Task: estimate the r²SCAN ΔSCF on HSE06 geometries result for an O atom (bonded to 3 Hf at 2.08 to 2.13 Å; 2.1 Å from the defect's centre; 5.2 Å into the amorphous HfO2 from the interface) at an O vacancy (charge +2; 5.5 Å into the amorphous HfO2 from the interface) in a stack of a-HfO2-coated a-SiO2 (remark: atoms' shifts narrowly missed their lab check; one small model of the interface).
Answer: core-level O 1s binding-energy shift (relative to the same atom without the defect) 0.54 eV

Q: What does HSE06-D3(BJ)//r²SCAN+rVV10 give for the etch step *Zr + *OH + HF(g) → *Zr-F + H2O(g) (HF turning OH into H2O) on hydroxylated monoclinic ZrO2(-111), with 2.3 terminal OH, 2.3 bridging OH and 2.3 H2O per nm² (1.33 nm² cell) (remark: not checked against measurements)?
A: The adsorption energy before reaction (negative if bound) is -0.81 eV, the reaction energy (from the separated reactants to the separated products) is -0.32 eV, the reaction energy (from the separated reactants to the separated products, at the best site found) is -0.47 eV and the reaction energy (from the separated reactants to the adsorbed products, before desorption) is -1.42 eV.

Q: What does B2GP-PLYP-D3(BJ)//ωB97X-D3(BJ) give for gaseous SiEtF3 (name: ethyltrifluorosilane) (remark: the ion is at best metastable; a dipole-bound anion wouldn't show in this basis)?
A: The adiabatic electron affinity is -0.99 eV.

Task: estimate the r²SCAN+rVV10 result for wurtzite ZnO doped with 25% Sr on the cation sites (zero stress, one Zn36Sr12O48 special quasirandom structure (SQS), single-domain) (remark: not checked against measurements).
Answer: piezoelectric constant e33 1.37 C/m², piezoelectric constant e31 -0.78 C/m², piezoelectric constant e15 -0.62 C/m² and piezoelectric constant e31,f of a clamped film -1.56 C/m²

Q: What does rev-vdW-DF2 on r²SCAN+rVV10 geometries give for one Ti atom on free-standing monolayer 1T-PtS2 with one S vacancy in the upper face (remark: the same calculation in r2SCAN+rVV10 missed its lab check; a lower state that displaces an atom of the sheet isn't counted)?
A: The binding energy (at its deepest site, against the free atom, positive if bound) is 6.08 eV.

Task: estimate the r²SCAN+rVV10 result for tetragonal (P42/nmc) ZrO2:Lu with Lu at a cation-site fraction of 6.25% and compensating V_O at an O-site fraction of 1.56% (epitaxial constraint: polar phase (001), biaxial strain -2%, orientation of lowest energy for this phase, 1 SQS, Zr30Lu2O63).
Answer: volume per cation site 32.95 Å³ and mean in-plane stress (positive if tensile) -6.6 GPa

Task: estimate the r²SCAN+rVV10 result for one Mo atom adsorbed on the (0001) face of Ru whose fcc hollows are saturated with H.
Answer: distance to the nearest H atom (at the easiest hop's saddle) 1.84 Å, height above the clean surface's outermost atom (at the easiest hop's saddle) 0.78 Å, Bader charge (at the easiest hop's saddle) 0.74 e and magnitude of its Hirshfeld spin moment (at the easiest hop's saddle) 0.00 μB

Q: What does PBEsol on HSE06 geometries give for Si on Al's site next to a vacancy of Al in alpha-Al2O3 (space group R-3c) (charge 0, spin 1, about C1 symmetry, nucleus: Al with 6 O at 1.80 to 2.07 Å, 1.94 Å from the atom with the most spin, mean of 2 alike) (remark: the isotropic part lacks core polarization)?
A: The isotropic ²⁷Al hyperfine coupling a is -7.07 MHz and the axial ²⁷Al hyperfine coupling b (A∥ = a + 2b) is 0.49 MHz.